{"formula": "trigonal hydroxymagnesium bromide (Mg(OH)Br)", "sg": "P3m1", "case": "(01-12) surface plane", "xc": "r²SCAN", "surface energy per unit area [J/m²]": 0.2}
{"formula": "Cu3O2(O2)", "sg": "P-1", "case": "(011) surface", "xc": "r²SCAN+U+rVV10", "remark": "may be polar", "surface energy per unit area [J/m²]": 1.1}
{"formula": "cubic PtThGe", "sg": "F-43m", "case": "(311) surface plane", "xc": "r²SCAN", "remark": "may be polar", "surface energy per unit area [J/m²]": 1.5}
{"formula": "monoclinic Zr2PdZn11Ba12S28", "sg": "Cm", "case": "(001) surface plane", "xc": "r²SCAN", "surface energy per unit area [J/m²]": 0.5}
{"formula": "triclinic Ta3AuBi12O28", "sg": "P1", "case": "(001) surface plane", "xc": "r²SCAN", "surface energy per unit area [J/m²]": 0.6}
{"formula": "rhombohedral Mg2Y2Si2Te", "sg": "R3m", "case": "(11-20) surface plane", "xc": "r²SCAN+rVV10", "remark": "perhaps lowered by a distortion", "surface energy per unit area [J/m²]": 1.0}
{"formula": "D024 Pd3Hf", "case": "(10-11) surface plane", "xc": "r²SCAN", "surface energy per unit area [J/m²]": 2.0}
{"formula": "orthorhombic Co8V5Ti3Li3Si8", "sg": "Pmm2", "case": "(010) surface plane, nonmagnetic calculation", "xc": "r²SCAN", "surface energy per unit area [J/m²]": 2.4}